{"formula": "an As dangling bond (backed by one As, one Ga and one In) with O in place of the As near the interface of Al2O3 on As-terminated In0.5Ga0.5As(001)", "case": "1.3 Å into the In0.5Ga0.5As from interface 2, the lower As-terminated (001) face of In0.5Ga0.5As against Al2O3", "xc": "HSE06", "remark": "one site in one model; the defect moves or rebonds away from this site; not checked against measurements", "passivation reaction energy (negative if exothermic) exchanging atoms with O2 molecules and grey As (Fermi level at mid-gap of In0.5Ga0.5As) [eV]": -1.01}